WC gives rhombohedral Ag₄Al₂Mg [R-3m] a D(E) averaged from about 0.2 eV below to about 0.2 eV above E_F of 0.280 states/eV per atom.

DFT-PBEsol predicts that the Al_Ti defect in δ′-dititanium nitride (Al doping level: 5%) has a D(E) averaged from about 0.4 eV below to about 0.4 eV above E_F of 0.482 states/eV per atom.

DFT (r2SCAN) gives the neutral V_Ir defect (site 2 of 4) in monoclinic Ir₈Y₃Zr [Cm] (supercell size: 36 atoms) (remark: doubtful: the average over energy may be far from the value at the Fermi level itself, and can even change the other way) a D(E) averaged from about 0.4 eV below to about 0.4 eV above E_F of 0.697 states/eV per atom.

DFT (r2SCAN) predicts that a (110)-oriented monoclinic GeLaRh surface [C2/m] (film thickness 8.2 Å) has a calculated VBM–CBM gap of 0.00 eV.

hybrid DFT (HSE06) gives the Hg_Li defect in LiNbO3-type LiO₃U (1 of 8 replaced) (remark: doubtful) a calculated largest gap near E_F of 1.781 eV.

BEEF-vdW predicts that HfCrAl4 [Pmma] has a magnetic moment of 0.19 μB/atom.

DFT-PBEsol predicts that hexagonal CaCu₂Si [P6₃/mmc] has a D(E) averaged from about 0.2 eV below to about 0.2 eV above E_F of 0.381 states/eV per atom, a Hill shear modulus of 43.09 GPa, an E_Hill of 108.2 GPa, a c11 of 199.9 GPa, a c12 of 63.16 GPa and a c13 of 19.99 GPa.

r²SCAN+SOC gives the neutral V_Te defect (site 4 of 4) in trigonal PtSeTe [P3m1] (supercell size: 36 atoms) a D(E) averaged from about 0.4 eV below to about 0.4 eV above E_F of 0.346 states/eV per atom.

DFT-PBEsol gives Ga substituting for Cd in UCdO4 [R-3m] (1 in 4) a total spin magnetic moment of the cell of 1 μB and a highest spin moment of any atom of 0.245 μB.

DFT (r2SCAN) gives the neutral Ir_Ti defect in hexagonal Al₃IrTi₂ [P6₃/mmc] (supercell size: 36 atoms) a D(E) averaged from about 0.4 eV below to about 0.4 eV above E_F of 0.668 states/eV per atom, a spin polarization ratio near the Fermi energy of 9.85 %, a total spin magnetic moment of the cell of 5.914 μB and a highest spin moment of any atom of 0.783 μB.

r²SCAN+rVV10 predicts that the neutral V_Ni defect in cubic AuNi₄Ti [F-43m] (supercell size: 24 atoms) has a D(E) averaged from about 0.4 eV below to about 0.4 eV above E_F of 0.808 states/eV per atom.

hybrid DFT (HSE06) gives the In_Zn defect in tetragonal zinc diarsenide [P4₃2₁2] (1 of 16 replaced) (remark: doubtful: the cell isn't fully relaxed) a ΔE_sub of 1.09 eV.